Q: What does ωB97M-V//ωB97X-D3(BJ) give for the gas-phase dissociation MoCp2(OH)⁺ → MoCp(OH) + Cp⁺ (remark: not checked against measurements)?
A: The dissociation energy at 0 K is 5.92 eV.

Q: What does RPBE//rev-vdW-DF2 give for the fragmentation of adsorbed Al(CH3)F2 into AlF2 and CH3 adspecies on Al-terminated Al3Ta(110) (remark: this method puts whole depositions too far uphill)?
A: The reaction energy (each species adsorbed separately) is 0.75 eV.

Task: estimate the hybrid DFT (HSE06) result for B on Si's site next to interstitial H in alpha-quartz SiO2 [P3221] (net spin 1 μB at charge +1 and 0 μB at charge 0) (remark: such values missed their lab check).
Answer: relaxation energy (charge 0, from the geometry of charge +1) 1.75 eV

Task: estimate the harmonic transition-state theory on optB88-vdW//rev-vdW-DF2 result for the reaction Mo((CH3)3CN)2Cl2* + Al(CH3)3* → Mo((CH3)3CN)2Cl* + Al(CH3)3Cl* on Mo(110) (remark: the same calculation in rev-vdW-DF2 missed its lab check on barriers; only an estimate, as no saddle converged).
Answer: log10 of the forward rate constant in s⁻¹ (200 °C, per site at unit coverages) 2.4, log10 of the forward rate constant in s⁻¹ (300 °C, per site at unit coverages) 4.2 and log10 of the forward rate constant in s⁻¹ (400 °C, per site at unit coverages) 5.4

Q: What does DFT (r2SCAN) give for the H_i–Sn_Hf center in baddeleyite-type HfO2 (charge -1, C1 symmetry, local vibrational mode: the 2nd highest of 3)?
A: The share of the mode's kinetic energy (on the defect's H) is 0.97.

Task: estimate the DFT (r2SCAN) result for Al at the Rh/β-Si3N4 coincidence phase boundary, (111) plane of Rh against (0001) plane of β-Si3N4 (substituting on the most compressed Rh site, one solute atom per 1.56 nm², matched at 25:3 surface cells, rotated by 30°, Si3N4 strained by 2% and 2%) (remark: not checked against measurements; an idealized interface, with no sites tried inside the Si3N4).
Answer: segregation energy from a substitutional site in bulk Rh (negative if bound) 0.02 eV

Q: What does ωB97X-D3(BJ) give for gaseous C2HCl3 (name: trichloroethylene)?
A: The least positive Hirshfeld charge on one Cl atom is 0.00 e, the most positive Hirshfeld charge on one Cl atom is 0.01 e, the Hirshfeld charge on the CH group is 0.00 e and the Hirshfeld charge on the C atom that bears no H is -0.04 e.

Task: estimate the LC-ωPBE-D3(BJ)/SMD//B3LYP-D4 result for Ge-O bond breaking by HBr(aq) in GeO2 modeled as a Ge(OH)3-OGe(OH)3 cluster (3 further explicit waters, etchant at 1 mol/L, its parts already together, associative path) (remark: this method missed its lab check; in ωB97M-V/SMD it lies below a neighboring minimum, so is no barrier from that side).
Answer: Gibbs energy of the second transition state relative to the separated reactants (H transfer, 25 °C) 23.6 kJ/mol

Task: estimate the DFT (PBEsol) result for the Σ9 (11 11 -1)/(-1-11)[1-10] asymmetric tilt grain boundary in fcc Rh (remark: not checked against measurements).
Answer: work of separation 3.87 J/m²

Task: estimate the r2SCAN-D4//ωB97X-D3(BJ) result for the NCO⁻ + In DEA channel of gaseous In(NCO) (remark: not checked against measurements).
Answer: thermochemical threshold energy at 0 K 0.75 eV

Task: estimate the HSE06 on r2SCAN geometries result for a Ga atom (neighbours O at 1.84, 1.92 and 1.97 Å; H at 1.52 Å; nearest metal Ga at 2.89 Å; 1.52 Å from the defect) at interstitial H (charge -1; as H on metal; nearest metals Ga at 1.5 Å, Ga at 2.3 Å, Ga at 3.0 Å, Ga at 3.4 Å and Ga at 3.5 Å) in amorphous Ga2O3 (remark: such values missed their lab check; a learned potential made the glass; usually not the lowest form at this charge; includes a lasting rearrangement of the glass; the sign means little, as η is near 1).
Answer: quadrupole coupling C_Q of ⁷¹Ga -30.2 MHz and field-gradient asymmetry η 0.98

Task: estimate the r2SCAN+rVV10 result for iPrOH adsorbed on bare β-Mo2N(001) (coverage 0.69 per nm², intact) (remark: this method missed its lab check; the surface is metastable, as it has a lower form).
Answer: adsorption energy (negative if bound) -1.20 eV